Calculated properties

crystal; symmetry; system; method; E_vac − EF [eV]
RhAs (rhodium monoarsenide); -; (100) film, ~11 Å thick, outermost As replaced by Sb; GGA-PBEsol; 4.5
BaPd2Ga; R-3m; (11-20) surface, 6.6 Å film; optPBE-vdW; 3.4
FeCo5Ni2; I4/mmm; (100) surface, 6.9 Å film; WC; 4.3
Al (aluminum); -; (0001) film, ~14 Å thick, outermost Al replaced by Ag; rMS-RPBEl; 4.4
tetragonal AlNiTi2; I4/mmm; (100) slab, 6.2 Å thick layer; DFT-LDA; 4.2
tetragonal FeTi4; I4/m; (100) slab, 14.1 Å thick layer; DFT-LDA; 3.7
tetragonal Ru4GeSi3; P4/mmm; (110) slab, 6.2 Å thick layer; HSE; 4.9
orthorhombic Au3Pd4; Immm; (010) slab, 5.9 Å thick layer; GGA-PBEsol; 5.3
TiAl3 (titanium trialuminide); -; (111) film, around 11 Å in thickness; GGA-PBEsol; 4.5
Sn3AsTe2; -; (110) film, film thickness ~12 Å, plane indexed on the ordered lattice, Pb replacing the outermost Sn atoms; r²SCAN; 4.3
monoclinic InAgRbCl6; C2; (100) slab, 10.4 Å thick layer; GGA-PBEsol; 6.3
cubic GaCoRuV; F-43m; (110) slab, 8.2 Å thick layer; DFT-LDA; 4.9